First-principles data

When BaSiN$_{2}$ (Cmce) is calculated with phonons at Γ and the response to a field (r2SCAN+rVV10), the static relative permittivity supplied to AMSET is 14.6 and the polar phonon effective energy ħω_eff is 47 meV.
When CuBa (P6$_{3}$/mmc) is calculated with anisotropic Eliashberg theory in r2SCAN, the Tc within anisotropic Migdal-Eliashberg theory at the r2SCAN level is 0.0 K.
We ran r2SCAN+rVV10 on α-lanthanum(III) sulfide and found that its rigidity modulus is 37 GPa and its elastic modulus (E) is 95 GPa.
We ran r2SCAN+U on the (012) monoclinic iron(III) phosphate surface and found that its surface energy γ is 0.83 J/m².
We ran HSE06 with spin-orbit coupling on β-gold monoselenide (C2/m) and found that its signed inversion gap at the HSE06 level (positive if normal, negative if inverted) is 1.24 eV, its HSE06+SOC band gap is 0.00 eV and its topologically nontrivial band gap calculated with HSE06 is 0.00 eV.
We ran HSE06+D3 on lead titanium oxide (PbTiO$_{3}$) (R$\bar{3}$) and found that its net spin moment is 0.00 μB/atom.
When SbAs$_{3}$Te$_{6}$ (P2$_{1}$/m) is calculated with perturbation theory (r2SCAN), the high-frequency dielectric constant ε$_{∞}$ used in the AMSET calculation is 24.9.
When Sc$_{2}$OSe$_{2}$ (P2$_{1}$/c) is calculated with r2SCAN, the atomic volume is 19.1 Å^3/atom.
When Ge(SeO4)2 (C2/c) is calculated with r2SCAN+rVV10, the atomic volume is 13.4 Å^3/atom.
We ran r2SCANh on NbKS$_{5}$ (P2$_{1}$/c) and found that its atomic volume is 23.9 Å^3/atom.
We ran r2SCAN+rVV10 on TiP-type HfAs (P63/mmc) and found that its atomic volume is 19.6 Å^3/atom.
We ran an optimally tuned hybrid with spin-orbit coupling on SnTi$_{9}$O$_{20}$ (C2/m) and found that its calculated electronic band gap is 3.61 eV.
When the (321) surface of Zn4B6O13 (I-43m) is calculated with r2SCAN+rVV10 (remark: may be polar), the surface energy γ is 1.68 J/m².
We ran Boltzmann equation in the hybrid HSE06 on InBiTe (Pnma) and found that its κ$_{C}$/(κ$_{P}$ + κ$_{C}$) at room temperature (phonon BTE, HSE06) is 2.56 %, its κ$_{L}$,max/κ$_{L}$,min at room temperature (HSE06, BTE) is 5.53, its lattice contribution to the thermal conductivity at room temperature, minimized over direction (Boltzmann equation, HSE06 hybrid functional) is 0.71 W m⁻¹ K⁻¹, its mean ratio of phonon linewidth to phonon frequency at room temperature from the Boltzmann equation with HSE06 force constants is 1.07 % and its HSE06 lattice thermal conductivity κ$_{lat}$ at room temperature, averaged over x, y and z is 2 W m⁻¹ K⁻¹.
When AlSbB$_{2}$O$_{6}$ (R$\bar{3}$) is calculated with derived from a symmetry test for piezoelectricity, the sensor FOM (clamped thin film) is 0.0 GV/m.
When MoRbSbO$_{6}$ (Ima2) is calculated with AMSET without the carriers' screening of phonons (r2SCAN's bands fitted to HSE06's, with spin-orbit coupling), the polar optical phonon (POP) fraction of intrinsic electron scattering at 600 K is 90 %, the best-to-worst-axis S²σ ratio at 600 K from AMSET, at the electron concentration that maximizes the best-axis S²σ is 8.9, the n-type PF_max at 600 K (AMSET, best axis) is 2.3 μW/(cm K²), the electrical conductivity at an electron concentration of 10¹⁹ cm⁻³ and 600 K (AMSET) is 0.00 S/cm and the AMSET carrier mobility at an n-type doping level of 10¹⁹ cm⁻³ and T = 600 K is 0.0 cm²/Vs.